Computed values

Pb2ZrTiO6 (space group R3m) was studied in rSCAN (remark: doubtful: it includes the strain energy of another functional's geometry), where its energy relative to the Amm2 structure equals 2.16 meV/atom. Within PET-OMat-S (machine-learned potential), Sn2Si3 (space group Cm) (+1% biaxial strain in the (001) plane) is found to have an energy relative to the unstrained cell of 1.818 meV/atom and a mean in-plane stress, positive in tension of 1.073 GPa. Within PBEsol, CoVSi (space group F-43m) is found to have a bulk modulus of 210 GPa. Co4NbTa (space group F-43m) (+1% uniaxial strain along [001]) was studied in PBEsol, where its volume equals 12 Å³/atom.